First-principles data

formula; system; functional; remark; electronic reaction energy [eV]; reaction free energy with each gas at 1 bar (200 °C) [eV]; reaction free energy with each gas at 1 bar (300 °C) [eV]; reaction free energy with each gas at 1 bar (400 °C) [eV]
the reaction Ru(dmbd)(CO)3(g) + H2(g) → Ru(s) + 3 C2H4(g) + 3 CO(g); dmbd: 2,3-dimethylbutadiene; optB88-vdW//rev-vdW-DF2; this method missed its lab check, putting depositions too far uphill; 3.98; 0.77; 0.15; -0.47
the reaction RuCl2(CO)3(g) + 8 Al(CH3)3(g) → RuAl6(s) + 2 AlCl(g) + 3 CO(g) + 24 CH3(g); -; rev-vdW-DF2; this method missed its lab check, putting depositions too far uphill; 43.75; 28.82; 26.17; 23.57
conversion of one MoI4(g) with 2 HCHO(g) to Mo(s), releasing 2 CO(g) and 4 HI(g); -; RPBE//rev-vdW-DF2; this method missed its lab check, putting depositions too far uphill; 1.83; -0.44; -0.82; -1.20
reaction 3 RhCl(PF3)2(g) + 11/2 SiH3CH3(g) → Rh3Si4(s) + 6 PF3(g) + 3/2 SiCl2(g) + 33/4 H2(g) + 11/2 CH3(g); -; RPBE//rev-vdW-DF2; this method missed its lab check, putting depositions too far uphill; 6.58; -2.57; -4.21; -5.85